formula & symmetry & case & functional & remark & substitution energy [eV] \\
\hline
Ru2Al3 & I4/mmm & Co substituting for Al (next to 6 Al and 8 Ru), 1 in 15 & HSE & doubtful: it includes the strain energy of another functional's geometry & 1.92 \\
PdZrSi & Pnma & Zn$_{\mathrm{Pd}}$, substituted fraction x = 1/8 & PET-OMat-S (machine-learned potential) & - & 1.27 \\
perovskite CsCdF3 & - & Mg(Cd) defect, 1 in 7 & LDA & doubtful: it includes the strain energy of another functional's geometry & -4.26 \\
Sn$_3$ZrSSe$_7$ & P1 & Te$_{\mathrm{Se}}$ (site 1 of 7), substituted fraction x = 1/14 & LDA & doubtful: it includes the strain energy of another functional's geometry & 0.53 \\
HfFePtAl & F-43m & Ga substituting for Al, 1 in 8 & vdW-DF2 & doubtful: it includes the strain energy of another functional's geometry & 0.95 \\
ordered Hg$_{0.4}$Zn$_{0.6}$Se & Cm & Fe$_{\mathrm{Zn}}$ (site 1 of 3), substituted fraction x = 1/9 & r²SCAN & - & 1.17 \\
RuO2 & P42/mnm & Mo substituting for Ru, 1 in 8 & r2SCAN+rVV10 & - & -2.62 \\
InKH & R-3m & Sr$_{\mathrm{K}}$, substituted fraction x = 1/8 & GAM & doubtful & 0.32 \\
HfS$_3$ & P2$_1$/m & Zn$_{\mathrm{Hf}}$, substituted fraction x = 1/12 & OFR2 & doubtful: it includes the strain energy of another functional's geometry & 5.60 \\
Ca$_3$SiO & Imma & Te$_{\mathrm{Si}}$, substituted fraction x = 1/6 & r²SCAN & - & -0.45 \\
Pt$_9$NbZr$_2$ & P4/mmm & Cu$_{\mathrm{Pt}}$ (site 2 of 4), substituted fraction x = 1/18 & r²SCAN & - & 1.55 \\
In$_4$CdP$_4$S & R3m & Ge$_{\mathrm{In}}$ (site 4 of 4), substituted fraction x = 1/16 & r²SCAN & - & 1.53 \\
Bi$_2$VZr$_3$Hf$_3$ & P31m & Ta$_{\mathrm{Zr}}$, substituted fraction x = 1/9 & HSE & - & 1.30 \\
Na$_2$Te$_2$O$_7$ & Imma & Ag$_{\mathrm{Na}}$ (site 1 of 2), substituted fraction x = 1/8 & r²SCAN & - & 3.41 \\
AuSrSi & P-6m2 & Sn$_{\mathrm{Si}}$, substituted fraction x = 1/8 & HSE & doubtful: it includes the strain energy of another functional's geometry & -0.21 \\
PdTiSi & Pnma & Bi$_{\mathrm{Ti}}$, substituted fraction x = 1/8 & LDA & doubtful: it includes the strain energy of another functional's geometry & 4.10 \\
YSc2N3 & Pmmn & Hf substituting for Sc (site 1 of 2), 1 in 8 & OFR2 & doubtful: it includes the strain energy of another functional's geometry & -0.55 \\
rock salt GaTe & - & Br$_{\mathrm{Te}}$, substituted fraction x = 1/27 & PBEsol+D3(BJ) & doubtful: it includes the strain energy of another functional's geometry & -0.41 \\
chalcopyrite AlCuSe$_2$ & - & In$_{\mathrm{Cu}}$, substituted fraction x = 1/10 & GGA-PBEsol & - & 1.58 \\
rock-salt SrO & Fm-3m & In substituting for Sr, 1 in 16 & GGA-PBEsol & - & 4.07 \\
Au6Cu5 & Immm & Ag substituting for Au (next to 5 Au and 6 Cu), 1 in 18 & HSE & doubtful: it relaxed to a cell whose proportions differ from the given one's by over 8% & 0.21 \\
Co$_7$V & P-6m2 & Pt$_{\mathrm{Co}}$ (site 2 of 3), substituted fraction x = 1/21 & r²SCAN & doubtful & -0.58 \\
ordered Cd$_{0.25}$Zn$_{0.75}$S & P-4m2 & Ga$_{\mathrm{Zn}}$ (site 1 of 2), substituted fraction x = 1/12 & r2SCAN+D3(BJ)-ATM & doubtful: it includes the strain energy of another functional's geometry & 1.71 \\
BiYO$_3$ & R3c & Si$_{\mathrm{Bi}}$, substituted fraction x = 1/6 & GGA-PBEsol & - & -0.07 \\